## Mn3Ga2Cl8 in C2/m
DFT-HSE06 results
magnitude of the largest Mn magnetic moment within atomic spheres: 4.49 Bohr magnetons

## Mg14NiCrO16 in P4/mmm
DFT-HSE06 results
magnitude of the largest Cr magnetic moment within atomic spheres: 3.00 Bohr magnetons
magnitude of the largest Ni magnetic moment within atomic spheres: 1.46 Bohr magnetons

## magnesium nickel aluminum oxide (Mg₁₄NiAlO₁₆) in P4/mmm
DFT-HSE06 results
magnitude of the largest Ni magnetic moment within atomic spheres: 0.91 Bohr magnetons

## strontium chromium fluoride (SrCrF₅) in P2₁2₁2₁
DFT-HSE06 results
magnitude of the largest Cr magnetic moment within atomic spheres: 2.39 Bohr magnetons

## lanthanum nickel scandium oxide (La₂NiScO₆) in P2₁/c
DFT-HSE06 results
magnitude of the largest Ni magnetic moment within atomic spheres: 0.89 Bohr magnetons

## Fe₃Cr₂V(PO₄)₆ in P1
DFT-HSE06 results
magnitude of the largest Fe magnetic moment within atomic spheres: 4.01 Bohr magnetons
magnitude of the largest Cr magnetic moment within atomic spheres: 2.54 Bohr magnetons
magnitude of the largest V magnetic moment within atomic spheres: 1.49 Bohr magnetons